Measurements on CrO2 (P42/mnm) find a saturation moment per atom of 0.67 μB (rutile, 0 K). At the GGA-PBEsol level, rutile CrO2 in P42/mnm shows a total magnetic moment per atom of 0.67 μB/atom.

At the r²SCAN level, Hf on the Ti site in cubic Rh₃Ti in Pm3̄m, No. 221 (1-in-8 replacement) shows a unit cell dimension a of 3.833 Å, an average nearest-neighbor distance at the 12-coordinate dopant site of 2.748 Å and a relative change in volume per atom of 0.990 %.

According to WC, a (110)-oriented film of AlCr (≈11 Å thick, Al → In substitution at the outermost Al sites) (remark: doubtful) has a density of states N(E) averaged over approximately EF ± 0.2 eV of 0.802 states/eV per atom, a spin polarization near the Fermi level of 1.93 % and a max. atomic spin moment ms of 2.189 Bohr magnetons.

At the PET-OMat-S (machine-learned potential) level, a neutral Ir vacancy (next to 3 Cu and 9 Ir) in Ir3Cu in C2/m (36-atom cell, Ir-rich) shows a formation energy E_f of 1.67 eV.

According to r²SCAN, a neutral Au antisite on the Hf site in monoclinic ZnAu₈Hf₂ in C2/m, No. 12 (periodic cell with 33 atoms) has a mean outward relaxation of the nearest neighbours around the defect of -0.004 Å and a largest displacement magnitude among host-lattice atoms of 0.471 Å.

At the HSEsol level, tetragonal Ti₂CoSi₂ in P4/mbm, No. 127 shows a calculated band gap Eg of 0.00 eV.

According to GGA-PBEsol, the monoclinic CaRb₂Br₄ (100) surface in C2/m, No. 12 (t_film = 12.2 Å) has a conduction band minimum below the vacuum level of 1.69 eV.

At the r2SCAN-L level, trigonal TaHf₅C₂ in P3m1, No. 156 shows a density of states N(E) averaged over approximately EF ± 0.4 eV of 0.746 states/eV per atom.

According to r2SCAN+rVV10, Pb substituting for Al (next to 6 Al and 6 Mn) in MnAl2 in Cmcm (1 in 24) (remark: not the ground state; doubtful: it includes the strain energy of another functional's geometry) has a substitution energy of 2.30 eV.

At the PET-MAD-S 1.6 (machine-learned potential) level, the trigonal Ga₆SbAs₅ (101̄0) surface in P31m, No. 157 (t_film = 12.1 Å) shows a γ_surf of 0.59 J/m2.

According to HSE, the tetragonal Au₂RhY (100) surface in I4/mmm, No. 139 (t_film = 8.0 Å) (remark: doubtful: it includes the strain energy of another functional's geometry) has a γ_surf of 1.59 J/m2.

According to MACE-MPA-0 (machine-learned potential), Bi on the Sn site (next to 2 S and 4 Te) in monoclinic Sn₃TiS₄Te₄ in C2, No. 5 (1-in-6 replacement) has a substitution energy of 0.23 eV.

At the HSE level, Al on the Zn site (site 1 of 3) in orthorhombic Zn₃Sr₄Si in Pmm2, No. 25 (1-in-12 replacement) shows a density of states N(E) averaged over approximately EF ± 0.4 eV of 0.571 states/eV per atom.

According to r²SCAN, hexagonal Al₃PdMg₃Ge₂ in P6̄2m, No. 189 has a V/N of 17.5 A^3/atom.

According to HSE, SrCa2Au in P4mm has a density of states N(E) averaged over approximately EF ± 0.4 eV of 0.713 states/eV per atom.

According to PBEsol+DMFT, a (100)-oriented film of NiSr₂O₃Cl (~8 Å thick) has a maximum PM-phase persistent d-shell moment of 0.995 Bohr magnetons, a maximum instantaneous local moment of a d shell of 1.469 Bohr magnetons and a mass enhancement factor of 3.360.